DFT results

InAu7Ge2(1 0 0) surface (I4/mmm), 4.3 Å thick layer | HSE06 (remark: doubtful: it includes the strain energy of another functional's geometry) | surface energy σ 0.58 J/m^2
MgHfNiZn (F-43m), (110) surface, 11.1 Å film | SCAN+rVV10 (remark: doubtful: it includes the strain energy of another functional's geometry) | surface energy σ 1.79 J/m^2
Sr2AlO4(0 0 1) surface (I4/mmm), 12.4 Å thick layer | SevenNet-l3i5 (machine-learned potential) | surface energy σ 0.55 J/m^2
AuSn2Sb (R3m), (11-20) surface, 6.2 Å film | MACE-MPA-0 (machine-learned potential) | surface energy σ 0.35 J/m^2
CmCl3(0001) surface (P63/m), 8.2 Å thick layer | PBEsol | surface energy σ 0.36 J/m^2
Hf2NiC(1 1 0) surface (Cmcm), 16.4 Å thick layer | mBEEF (remark: doubtful: it includes the strain energy of another functional's geometry) | surface energy σ 2.54 J/m^2
hexagonal Na3P (P63/mmc), (10-10) surface, 12.8 Å film | LDA (remark: doubtful: it includes the strain energy of another functional's geometry) | surface energy σ 0.85 J/m^2
Nb6CP2(1 1 0) surface (C2/m), 6.3 Å thick layer | PBEsol | surface energy σ 2.90 J/m^2